At the r²SCAN level, the (101) twin boundary of monoclinic ZrO2 (remark: a lower structure may exist) shows a largest cavity radius, center to nearest nucleus of 2.11 Å.

At the scalar-relativistic ωB97M-V level, the isolated neutral Zn–In diatomic system (lowest state found, impact parameter b = 0, vs. Ecm) (remark: not checked against measurements) shows a r_min at 1000 eV of 0.628 Å and a r_min at 3000 eV of 0.4536 Å.

At the HSE level, As on Si's site next to O on C's site in 4H-SiC in P63mc (4H polytype, charge +2, spin 1/2, on the hexagonal site of C and the quasi-cubic site of Si, about Cs symmetry, nucleus: As with 3 C at 1.90 Å, part of the defect and with the most spin) shows a ⁷⁵As nuclear quadrupole coupling constant of 5.01 MHz, a η_EFG of 0.74, a net unpaired spin inside the atomic Voronoi polyhedron of 0.465 electrons, a s-orbital spin population in the atom's PAW sphere of 0.048 electrons, a p-orbital spin population in the atom's PAW sphere of 0.279 electrons and a d-orbital spin population in the atom's PAW sphere of 0.001 electrons.

According to PBE0-D3(BJ)//ωB97X-D3(BJ), the gas-phase reaction HfCpCl3 + cyclo[NHSiH2NHSiH2] → Hf(NHSiH2NHSiH2Cl)CpCl2 (second reactant: a molecular model of a silazane ring of two Si; surface modeled: silicon nitride) (remark: not checked against measurements; a structure keeps a stray imaginary mode) has an enthalpic barrier at 298 K from infinitely separated reactants along the singlet reaction path of -16.8 kJ/mol.

At the PBEsol (partly with r2SCAN force constants) + T-matrix and Boltzmann transport level, a silicon-for-gallium substitution in zinc-blende gallium monoarsenide (+1 charge state, 1 × 10²⁰ defects per cm³, excluding phonon scattering by free carriers) (remark: the same calculation in r2SCAN missed its lab check on dopants that give free carriers; the defect's scattering is probably a little low) shows a drop in κ_lat at room temperature of 15 % and an additional thermal resistivity at room temperature of 4.9 m K/kW.

At the r²SCAN level, an O vacancy with added NH near the interface of amorphous HfO2 on amorphous In2O3 (5.4 Å into the amorphous HfO2 from interface 1) (remark: one site in one model; a nearby site is lower; a lower state of another sort isn't counted; a lower structure may be missing; not checked against measurements) shows a BE w.r.t. free NH radical (EF at amorphous In2O3 CB minimum, positive = bound) of 3.77 eV.

According to PBE0-D3(BJ), the gas-phase reaction AlMe2(OtBu) → AlMe2(OH) + Me2C=CH2 (remark: not checked against measurements) has an enthalpy change of the reaction at 298 K of 62.8 kJ/mol and an entropy of reaction, ΔS_rxn (T = 298 K, P = 1 bar) of 180 J/(mol K).

At the B2GP-PLYP-D3(BJ)//ωB97X-D3(BJ) level, gaseous TiCl3Br (name: bromotrichlorotitanium) (remark: not checked against measurements) shows an AIE of 10.78 eV, a vertical first electron affinity of 2.10 eV, an adiabatic electron affinity (EA_a) of 2.64 eV and a vertical detachment energy of the anion of 2.99 eV.

At the RPBE//rev-vdW-DF2 level, the surface reaction BH2_ads → BH_ads + H_ads on single-crystal W(110) (remark: not checked against measurements) shows a reaction energy with each species adsorbed separately of -0.06 eV.

At the rev-vdW-DF2//r2SCAN+rVV10 level, the reaction RuCp2 → C10H9Ru* + H* (by C-H scission, on the surface's metal atoms; RuCp2 = bis(cyclopentadienyl)ruthenium) at a full inhibitor layer of bis(dimethylamino)dimethylsilane (bound by SiMe2(NMe2)2 → SiC4H12N* + C2H6N*; 1.1 per nm²) on pristine TiN(100) (A = 1.78 nm² per cell) (remark: not checked against measurements; its electronic state is in doubt) shows a ΔE‡ (from the adsorbed state) of 1.95 eV.

At the HSE06 on r2SCAN geometries level, an O atom (bonded to 1 In and 2 Ga; 3.88 Å from the defect) at interstitial H (charge +1; as a hydroxyl; nearest metals In at 2.6 Å, In at 2.7 Å, In at 2.7 Å, Zn at 2.8 Å and Ga at 3.2 Å) in amorphous mixed oxide of indium, gallium and zinc in the atomic proportions 2:1:1 (remark: such values missed their lab check; a learned potential made the glass) shows a NQCC C_Q for ¹⁷O of 5.48 MHz.

At the r2SCAN-D4//ωB97X-D3(BJ) level, the gas-phase dissociation SnMe3(SiCl3) → SnMe3 + SiCl3 (remark: not checked against measurements) shows an energy required to break the bond at T = 0 K of 2.77 eV.

According to HSE06 on r2SCAN geometries, an O atom (bonded to 3 Ga; 3.94 Å from the defect) at an O vacancy (charge +2; the missing O was bonded to 3 Ga; nearest metals Ga at 1.8 Å, Ga at 2.2 Å, Ga at 2.4 Å, Ga at 2.4 Å and Ga at 3.2 Å) in amorphous form of Ga2O3 (remark: such values missed their lab check; a learned potential made the glass; includes a lasting rearrangement of the glass; the sign means little, as η is near 1) has a NQCC C_Q for ¹⁷O of -5.01 MHz.

At the PBE0-D3(BJ)//ωB97X-D3(BJ) level, the gas-phase dissociative ionization e⁻ + HiPr-fmd → CH3CHNCHNHCH(CH3)2 + CH3⁺ + 2 e⁻ (parent molecule: N,N'-diisopropylformamidine) shows an Eth (thermochemical, 0 K) of 13.08 eV.

According to PBEsol on HSE06 geometries, an aluminum-for-tin substitution in cassiterite (tin(IV) oxide) (charge 0, spin 1/2, about C2v symmetry, nucleus: Sn with 6 O at 2.06 to 2.11 Å, 4.8 Å from the atom with the most spin) has a net unpaired spin inside the atomic Voronoi polyhedron of -0.001 electrons.

At the r2SCAN+rVV10 level, wurtzite BeO doped with 4.17% Mg on the cation sites (fully relaxed, single Be46Mg2O48 SQS, single domain) (remark: not checked against measurements) shows a stiffness coefficient C11 of 437 GPa, a stiffness coefficient C12 of 129 GPa, a stiffness coefficient C13 of 98 GPa, a stiffness coefficient C33 of 463 GPa and a stiffness coefficient C44 of 139 GPa.

According to GGA-PBEsol, wurtzite-type AlN with zinc substituted on 16.7% and hafnium on 16.7% of the cation sites (cell and ions relaxed to zero stress, single Al32Zn8Hf8N48 SQS cell) has a low-frequency dielectric constant for E ⊥ c, clamped cell of 10.09 and a static dielectric constant parallel to c at constant strain, ε∥^S of 13.92.

According to RPA@PBEsol//r2SCAN+rVV10, WF6/α-Al2O3(0001) (clean surface) (molecular adsorbate, areal density 0.73 nm⁻²) (remark: not checked against measurements; partly dissociated, with a bond stretched by over 18%; at best metastable, as a reacted form is lower in r2SCAN+rVV10; a bond of the surface opens) has an E_ads (negative for stable adsorption) of -1.93 eV.

At the r2SCAN ΔSCF on r2SCAN+rVV10 geometries level, an F atom (in C5HF6O2; bonded to C; F-C 1.33 Å; one of 2 alike) of reacted hexafluoroacetylacetone (enol) (split into C5HF6O2 (on Hf) and H (on O)) on bare monoclinic-phase HfO2 (-111) substrate (adsorption density 0.76 nm⁻²) (remark: not checked against measurements; other products may be lower) shows a core-level shift (CLS) of F 1s with respect to F bound to C and 1.34 Å from its heavy neighbour in the free hexafluoroacetylacetone molecule of -0.47 eV, an initial-state part of the F 1s shift (relative to F bonded to C in gaseous Hhfac, 1.34 Å from its heavy neighbour) of 0.64 eV and a final-state (screening) part of the F 1s shift (relative to F bonded to C in gaseous Hhfac, 1.34 Å from its heavy neighbour) of -1.11 eV.

At the transition-state theory on HSE06-D3(BJ)//r2SCAN+rVV10 level, the reaction Si2H6(g) → SiH3* + SiH3* (dissociative adsorption; the two halves go to the two atoms of one dimer) at whichever two nearby dimer atoms give the lowest path (bare Ge and bare Ge) on bare Ge(001)-(2×1) surface, biaxial strain −1.5% (A = 2.48 nm² per surface cell) (remark: r2SCAN+rVV10 missed its lab check on barriers) shows a common logarithm of the barrier-crossing frequency per free site, in s⁻¹, from the gas at 1 Torr and 300 °C of -1.0, a common logarithm of the barrier-crossing frequency per free site, in s⁻¹, from the gas at 1 Torr and 400 °C of -0.6, a common logarithm of the barrier-crossing frequency per free site, in s⁻¹, from the gas at 1 Torr and 500 °C of -0.2, a log₁₀ of the first-order rate constant for reaction from the adsorbed state, in s⁻¹, at 300 °C of 3.6, a log₁₀ of the first-order rate constant for reaction from the adsorbed state, in s⁻¹, at 400 °C of 4.9 and a log₁₀ of the first-order rate constant for reaction from the adsorbed state, in s⁻¹, at 500 °C of 5.9.

At the r²SCAN level, an O atom (bonded to 1 In, 1 Ga and 1 Zn; 2.39 Å from the defect) at interstitial H (charge +1; as a hydroxyl; nearest metals Zn at 2.5 Å, In at 2.7 Å, Ga at 2.8 Å, Ga at 3.0 Å and In at 3.1 Å) in amorphous mixed oxide of indium, gallium and zinc in the atomic proportions 3:1:2 (remark: not checked against measurements; a learned potential made the glass; the structure isn't a minimum in HSE06; without the cell's charged background, about 0.2 eV higher per unit of positive charge; with the core hole its sign may differ) shows an initial-state O 1s core-level shift (CLS) from the mean O binding energy in the defect-free film of -0.28 eV and an O 1s binding energy shift without final-state effects, relative to the same atom in the absence of the defect of 0.15 eV.

At the r2SCAN-D4//PBE0-D3(BJ) level, the gas-phase reaction TiCp(OMe)3 + HF → TiCpF(OMe)2 + MeOH (remark: not checked against measurements; the reactants first form a complex; the barrier from the reactants' complex may be much higher) shows a HTS − ΣH(separated reactants) at 298 K, one step of -26.5 kJ/mol.

According to PBEsol on HSE06 geometries, B on Si's site next to O on N's site in β-Si3N4 in P63/m (charge -1, spin 1/2, on the N site with 3 Si at a mean 1.74 Å, about C1 symmetry, nucleus: Si with 4 N at 1.70 to 1.76 Å, 3.1 Å from the atom with the most spin) (remark: this charge is never the stable one) has a net unpaired spin inside the atomic Voronoi polyhedron of 0.031 electrons.

According to HSE06 on r2SCAN+rVV10 geometries, the 180° DW on (10-10) in wurtzite-type AlP (zigzag IDB*) (remark: not checked against measurements) has a domain wall energy per unit area of 199.9 mJ/m² and a ΔE‡ for a one-step displacement of the whole domain wall, per wall area of 451.3 mJ/m².